crystal & functional & remark & result \\
\hline
hydrogen interstitial (H_i) in a-InGaZnO4 quenched at a rate of 3 K/ps & HISS & a learned potential made the glass; not checked against measurements; in r2SCAN it would probably ionise first at some sites & standard deviation over sites of the lowest single-hop barrier (charge -1, H moves among the metals) 0.40 eV \\
H at an interstitial site in amorphous In-Ga oxide (In:Ga = 1:5 at. ratio) & HSE06 & a learned potential made the glass; not checked against measurements; a larger cell would probably lower r2SCAN's barrier at some sites & standard deviation over sites of the lowest single-hop barrier (charge -1, from H on metal to a hydroxyl) 0.31 eV \\
O vacancy holding two H in amorphous In-Ga-Zn oxide (In:Ga:Zn = 2:1:1) & HSE06 (relaxed in HSE06) & a learned potential made the glass; not checked against measurements; a larger cell would probably lower r2SCAN's barrier at some sites & standard deviation over sites of the lowest single-hop barrier (charge 0, from two H on metals to H2) 0.23 eV \\
H_i in a-In-Ga-Zn-O (In:Ga:Zn = 1:3:6) & HSE06 (relaxed in HSE06) & a learned potential made the glass; not checked against measurements; in r2SCAN it would probably ionise first at some sites & standard deviation over sites of the lowest single-hop barrier (charge -1, H moves among the metals) 0.39 eV \\